clean Cu(100) single-crystal surface, ordered monolayer of the carboxylic acid C9H18O2 (R-COOH → RCOO* + ½ H2, R = octyl), areal density 5.26 nm⁻², 2-molecule supercell / rev-vdW-DF2 (remark: this kind of calculation missed its lab check; such changes were mostly too negative) / coating-induced work function change -0.82 eV